GGA-PBEsol gives MgZnO$_2$ in P3m1, no. 156 (-1.5% uniaxial strain along [0001]) (remark: without LO-TO splitting) a top zone-centre optical mode of 539 cm^-1. DFT-LDA gives Ge$_2$ZrTiO$_6$ in P4/mmm, no. 123 (at 6 GPa) an atomic volume of 11.9 Å³ per atom. GGA-PBEsol predicts that Fe1 Li1 O6 Zr2 in Amm2, orthorhombic (remark: not the ground state) has an atomic volume of 13.8 Å³ per atom. r2SCAN meta-GGA predicts that Li$_4$RuCoO$_6$ in C2, no. 5 has a magnetic moment of 0.00 μ_B/atom.